Simulation summary

We ran HSE06 + SOC on conduction-band electrons in Al2BeSiN4 [I-42m, #121] and found that its thermoelectric power (TEP) at 900 K with doping of 1e+18 per cubic centimetre is -556 uV/K, its thermoelectric power (TEP) at 900 K with doping of 1e+19 per cubic centimetre is -361 uV/K and its thermoelectric power (TEP) at 900 K with doping of 1e+20 per cubic centimetre is -193 uV/K.

When silver cadmium gallium sulfide (AgCd2GaS4) [Pmn21, #31] is calculated with DFT (r2SCAN), the elastic constant C11 is 88.0 GPa, the elastic constant C12 is 52.3 GPa, the elastic constant C13 is 46.0 GPa, the elastic constant C22 is 87.6 GPa, the elastic constant C23 is 46.0 GPa and the elastic constant C33 is 103 GPa.

When magnesium silicide (Mg15Si) [P-6m2, #187] is calculated with DFT (r2SCAN), the Mg root mean square displacement (1D RMSD) at 0 K is 0.066 angstrom and the Si root mean square displacement (1D RMSD) at 0 K is 0.073 angstrom.

When calcium rhodium hafnium oxide (Ca2RhHfO6) [P21/c, #14] (T = 600 K) is calculated with DFT (r2SCAN), the 50% quantile of the κ_L-weighted phonon frequency distribution for a 100 nm grain size is 76 cm⁻¹ and the 90% quantile of the κ_L-weighted phonon frequency distribution for a 100 nm grain size is 225 cm⁻¹.

In experiments on Na3VF6 (P21/c), the density is 3.09 g/cm³ (cryolite, powder). We ran r²SCAN+U on monoclinic sodium hexafluorovanadate(III) and found that its ΔE_hull is 0.0 meV atom⁻¹ and its ρ is 3.15 g/cm3.

When hole-type charge carriers in cesium mercury sulfide (Cs2Hg3S4) [Ibam, #72] is calculated with r²SCAN + SOC (remark: The holes are so heavy that they may hop rather than move in bands, which the calculation assumes), the thermoelectric power (TEP) at 900 K with doping of 1e+18 per cubic centimetre is 852 uV/K, the thermoelectric power (TEP) at 900 K with doping of 1e+19 per cubic centimetre is 654 uV/K, the thermoelectric power (TEP) at 900 K with doping of 1e+20 per cubic centimetre is 456 uV/K and the thermoelectric power (TEP) at 900 K with doping of 1e+21 per cubic centimetre is 260 uV/K.

When K2AuBi [Cmcm] is calculated with r²SCAN+rVV10 and r²SCAN, the centre of the most intense infrared absorption band is 82 cm⁻¹, the absolute infrared intensity of the most intense band is 65.9 km/mol, the total integrated IR intensity is 288 km/mol and the highest polar LO phonon frequency is 160 cm⁻¹.

When hole-type charge carriers in GaCdSbTe [R3m, #160] is calculated with HSE06 + SOC, the peak τ-scaled power factor σS²/τ at 300 K is 3.8 ×10¹⁰ W/(m K² s), the peak τ-scaled power factor σS²/τ at 600 K is 13 ×10¹⁰ W/(m K² s) and the peak τ-scaled power factor σS²/τ at 900 K is 25 ×10¹⁰ W/(m K² s).

We ran r²SCAN and r²SCAN+rVV10 on AgInTeS [Cc] and found that its total (electronic + ionic) dielectric constant is 11.3.

We ran DFT (r2SCAN) on rubidium tetrafluoroaluminate [P4/mbm, #127] and found that its ε_∞ is 2.02, its ε_ionic is 4.28, its real part of the refractive index is 1.42, its optical anisotropy Δn is 0.012, its reflectance in the transparent region below the gap is 0.030 and its clamped-ion polarisability is 4.99 Å³ per formula unit.

We ran DFT (r2SCAN) on intermetallic Ac3Au2 [Pnma, #62] and found that its D(E_F) with spin-orbit interaction is 0.82 per eV per atom.

When FeSb2F8 [P-1] is calculated with r²SCAN+U+rVV10 and HSE06, the highest polar LO phonon frequency is 602 cm⁻¹.

We ran r²SCAN+U on Ca3Cr2Ti3O12 [Ia-3d] and found that its vibrational Helmholtz energy A_vib at 50 K is 71 meV atom⁻¹, its vibrational Helmholtz energy A_vib at 100 K is 70 meV atom⁻¹, its vibrational Helmholtz energy A_vib at 200 K is 63 meV atom⁻¹, its vibrational Helmholtz energy A_vib at 298 K is 48 meV atom⁻¹, its vibrational Helmholtz energy A_vib at 600 K is -31 meV atom⁻¹ and its vibrational Helmholtz energy A_vib at 1000 K is -191 meV atom⁻¹.

We ran DFT (r2SCAN) on gallium aluminum phosphide (GaAlP2) [R3m, #160] and found that its combined compliance S11 + S12 (0 K) is 4.95 1/TPa, its s13(0 K) is -1.14 1/TPa and its s33(0 K) is 6.09 1/TPa.

We ran r²SCAN + SOC on hole-type charge carriers in barium zinc nitride (Ba2ZnN2) [I4/mmm, #139] (remark: The undoped crystal's own electrons and holes change the coefficient by 10 μV/K or more up to 10¹⁸ per cm³ at 600 K and up to 10¹⁹ at 900 K, and the second set's often at heavier doping and lower temperature too. Those values, of which some even have their sign reversed, hang on the gap, and on giving electrons and holes the same relaxation time. r2SCAN usually makes a gap too narrow. HSE06 gives these bands a gap of 1.21 eV) and found that its peak relaxation-time-normalized power factor at 300 K with S at least 100 μV K⁻¹ in absolute value is 23 ×10¹⁰ W/(m K² s).

We ran DFT (r2SCAN) on intermetallic YCuIn [P-62m, #189] and found that its thermal pressure slope ∂P_th/∂T along a at 300 K is 3.4 MPa/K, its ∂P_b/∂T at constant strain at 300 K is 3.4 MPa/K and its thermal pressure slope ∂P_th/∂T along c at 300 K is 3.4 MPa/K.